First-principles data

Ag$_3$Cu$_3$Al$_2$ [R-3m], -1.2% (0001) biaxial strain / PBE (remark: doubtful: the k-mesh, or the interpolation on it, may be too coarse) / DOS near E$_F$ (about ±0.2 eV): 0.276 states/eV per atom
WMoP2Br2 [P-6m2], at 1 GPa / rev-vdW-DF2 / change in cell volume: -1.483 %
zirconium germanate [Cmmm] / GW (G0W0 from PBE) / calculated band gap E$_g$: 2.96 eV
Na$_3$Fe$_3$MnO$_8$ [R-3m] / PBE+U / magnetic moment per atom: 0.80 Bohr magnetons per atom